Simulation summary

crystal & symmetry & system & theory & remark & substitution energy [eV] \\
\hline
LaAgPb5 & P4/mmm & Zr substituting for La, 1 in 4 & PBEsol & - & 2.38 \\
WMoS4 & P-6m2 & Cl substituting for S (next to 3 W), 1 in 16 & r2SCAN+rVV10 & doubtful: it includes the strain energy of another functional's geometry & 1.55 \\